Computed values

[r²SCAN+rVV10] hexagonal Nb₃Te₄ (space group P6₃/m): CIE L* = 71, CIELAB a* = 5, CIELAB b* = 4, metric chroma C*ab = 6
[r2SCAN meta-GGA] orthorhombic Pd₅Y₃ (space group Cmcm): CIE L* = 75, CIELAB a* = 2, CIELAB b* = 1, metric chroma C*ab = 2
[r2SCAN meta-GGA] Sc6Ge2Se3S (space group C2/m): CIE L* = 69, CIELAB a* = 0.00, CIELAB b* = 7, metric chroma C*ab = 7
[r2SCAN meta-GGA] hexagonal GaRh₂Th (space group P6₃/mmc): CIE L* = 78, CIELAB a* = -4, CIELAB b* = 3, metric chroma C*ab = 5
[r2SCAN meta-GGA] orthorhombic C₅Y₄ (space group Pbam): CIE L* = 62, CIELAB a* = 0.00, CIELAB b* = 1, metric chroma C*ab = 1
[r2SCAN meta-GGA] tetragonal Al₂FeRh (space group I4/mmm): CIE L* = 79, CIELAB a* = -2, CIELAB b* = 11, metric chroma C*ab = 12
[r2SCAN meta-GGA] monoclinic S₂Sc₆Se₃Te (space group C2/m): CIE L* = 70, CIELAB a* = 8, CIELAB b* = 43, metric chroma C*ab = 44
[r2SCAN meta-GGA] rhombohedral Pt₈SnSr₃ (space group R3m): CIE L* = 80, CIELAB a* = -1, CIELAB b* = 3, metric chroma C*ab = 3
[r2SCAN meta-GGA] tetragonal Pd₆TeZr (space group P4/mmm): CIE L* = 78, CIELAB a* = -2, CIELAB b* = 0.00, metric chroma C*ab = 2
[r2SCAN meta-GGA] tetragonal Al₅LaPd (space group P4/mmm): CIE L* = 80, CIELAB a* = 0.00, CIELAB b* = -4, metric chroma C*ab = 4
[r2SCAN meta-GGA] monoclinic B₃Pt₄ (space group C2/c): CIE L* = 79, CIELAB a* = 1, CIELAB b* = 4, metric chroma C*ab = 4
[r2SCAN meta-GGA] orthorhombic C₄Fe₅Y₂ (space group Fmmm): CIE L* = 76, CIELAB a* = 0.00, CIELAB b* = 0.00, metric chroma C*ab = 0.00
[r2SCAN meta-GGA] monoclinic Ag₄Al₃Ga (space group C2/m): CIE L* = 89, CIELAB a* = 1, CIELAB b* = 1, metric chroma C*ab = 1
[r2SCAN meta-GGA] tetragonal La₂P₄Pd₃Rh (space group P4̄m2): CIE L* = 73, CIELAB a* = 0.00, CIELAB b* = 1, metric chroma C*ab = 1
[r2SCAN meta-GGA] orthorhombic AlNb₂Ni₂ (space group Cmmm): CIE L* = 80, CIELAB a* = 0.00, CIELAB b* = 1, metric chroma C*ab = 1
[r2SCAN meta-GGA] tetragonal Cu₂MgNi (space group I4/mmm): CIE L* = 83, CIELAB a* = -3, CIELAB b* = 3, metric chroma C*ab = 4